Computed values

Calculations on Sr3Tl6As4P2 [P-1] with DFT (LDA) (remark: doubtful: it includes the strain energy of another functional's geometry) yield an energy of mixing ΔE_mix (reference states: SrTl2As2 and SrTl2P2, both in space group R-3m) of 1.127 meV atom⁻¹.
Calculations on Sr3Tl6AsP5 [Cm] with DFT (PBEsol) yield an energy of mixing ΔE_mix (reference states: SrTl2As2 and SrTl2P2, both in space group R-3m) of 1.574 meV atom⁻¹.